| compound | space group | method | remark | energy of mixing from FePt5 and FeAu5 in the C2/m structure [meV/atom] |
|---|---|---|---|---|
| Au3Pt2Fe | Cm | SCAN+rVV10 | doubtful: it includes the strain energy of another functional's geometry | 33.48 |
| Au4PtFe | C2/m | EAM (force field) | doubtful: the cell and its end members may not have kept one structure | 94.28 |